Calculated properties

HfTaZr [I4mm]
functional: vdW-DF3-opt2
remark: doubtful: it includes the strain energy of another functional's geometry
formation enthalpy: 0.14 eV per atom